Simulation summary

Formula & System & Functional & Remark & Length of the breaking C-Si bond in the transition state [Å] & Imaginary frequency of the transition state (magnitude, rigid slab) [1/cm] & net adsorbate charge at the transition state from Bader analysis [e] & Zero-point vibrational energy correction to the forward reaction barrier [eV] \\
\hline
*SiBrCH₃ decomposition to *CH₃ + *SiBr over the Si-terminated (021) facet of ZrSi₂ (lattice constants c < a < b) & - & rev-vdW-DF2 & - & 2.26 & 213 & -0.54 & -0.04 \\
the reaction SiH3CH3* → CH3* + SiH3* on Ni/Si-terminated NiSi(010) (axes b < a < c) & - & rev-vdW-DF2 & - & 2.17 & 206 & -0.24 & -0.07 \\
the reaction SiH3CH3* → CH3* + SiH3* on Si-terminated NiSi2(111) precovered with 1.7 PF3 per nm² & 1.15 nm² cell & rev-vdW-DF2 & - & 2.28 & 274 & -0.18 & -0.05 \\
fragmentation of surface-bound SiH₃CH₃ into CH₃ and SiH₃ adsorbates on Si-terminated TaSi₂(10-12) after preadsorption of 7.9 × 10¹⁴ Br atoms/cm² & lateral cell area: 1.53 nm² & rev-vdW-DF2 & the layer has a lower arrangement that the search missed; the surface itself rearranges; the layer rearranges into a higher form than its reference, and a lower one may exist; may include a further rebuilding of the surface & 2.51 & 526 & 0.08 & -0.04 \\
EtCp–SiI bond scission in adsorbed cyclo[C(CH₂CH₃)(SiI)CHCHCHCH] on Co/Si-terminated CoSi₂(110) (both fragments adsorbed) & - & rev-vdW-DF2 & the barrier may be too low, as DFT didn't follow the whole path & 2.58 & 77 & -0.58 & -0.04 \\
surface reaction cyclo[C(CH₃)(SiCl₃)CHCHCHCH]* → (MeCp)* + SiCl₃* over Si-terminated HfSi(210), axis setting b < c < a & - & rev-vdW-DF2 & - & 2.37 & 183 & -1.39 & -0.06 \\
SiClCH₃* dissociation to CH₃* + SiCl* on Mo₅Si₃(110)-Si & - & rev-vdW-DF2 & - & 2.27 & 316 & -0.43 & -0.05 \\